Computed values

a-InGaZnO$_{4}$ at a low density of 5.24 g/cm³, In atom (neighbours O at 2.05, 2.09, 2.13, 2.16 and 2.27 Å; nearest metal Ga at 2.88 Å; 3.35 Å from the defect) at an O vacancy holding two H (charge +1; as two H on metals; the missing O was bonded to 2 Ga and 2 Zn; nearest metals Ga at 1.8 Å, Zn at 2.1 Å, Ga at 2.7 Å, Zn at 3.0 Å and Zn at 3.6 Å) by LAK on r2SCAN geometries (remark: a learned potential made the glass; the structure isn't a minimum in HSE06; the isotropic part lacks core polarization; this form is never the stable one in HSE06) => ¹¹⁵In hyperfine tensor average (A$_{xx}$ + A$_{yy}$ + A$_{zz}$)/3 -42.0 MHz, ¹¹⁵In hyperfine coupling tensor principal component (smallest in magnitude) -40.4 MHz, principal hyperfine parameter A$_{ii}$ of ¹¹⁵In (second largest in magnitude) -41.2 MHz, largest-magnitude eigenvalue of the In-115 hyperfine matrix -44.4 MHz